According to DFT-HSE06, Nb11Ni (Immm) has a calculated band gap of 0.0 eV.
According to evGW@r2SCAN, K2GeCl6 (I4/m) (strained +3% in shear between [100] and [001]) has a calculated band gap of 5.7 eV.
At the DFT-r2SCAN level, δ-Pd2Al3 (at 4.5 GPa) shows a calculated band gap of 0.0 eV.
At the DFT-r2SCAN level, V2NiSi2 (P4/mbm) (constrained to the Ti2NiSi2 lattice) shows a calculated band gap of 0.0 eV.
At the DFT-HSE06 level, CoNiAg (Imm2) (constrained to the CoNiCu lattice) shows a calculated band gap of 0.0 eV.
At the SOGGA11-X level, ordered CsBeP0.5As0.5 (P-6m2) shows a calculated band gap of 2.4 eV.
According to SG4, In2Pb (C2/m) has a calculated band gap of 0.0 eV.
At the DFT-HSE06 level, TaMoAs2 (Imm2) ((100) in-plane biaxial strain of +2%) shows a calculated band gap of 0.0 eV.
At the DFT-PBEsol level, TiPtSi (F-43m) ((001) in-plane biaxial strain of +0.5%) shows a calculated band gap of 0.9 eV.
At the vdW-DF3-opt2 level, SrCaMgAsBi (Cmc2_1) shows a calculated band gap of 0.8 eV.
According to DFT-HSE06, LiY2AuO2Te2 (P-4m2) has a calculated band gap of 1.4 eV.
At the DFT-HSE06 level, AgTlTe (Pnma) ((001) in-plane biaxial strain of -0.8%) shows a calculated band gap of 1.1 eV.
According to HISS, Hf2TaCN (R3m) (constrained to the Hf2ZrCN lattice) has a calculated band gap of 0.0 eV.
According to DFT-HSE06, Rb4HgSb2 (R-3m) has a calculated band gap of 1.3 eV.
According to DFT-HSE06, Ga3P2As (I-4m2) has a calculated band gap of 2.2 eV.
At the HISS level, TiSn (P6_3/mmc) (constrained to the TiGe lattice) shows a calculated band gap of 0.0 eV.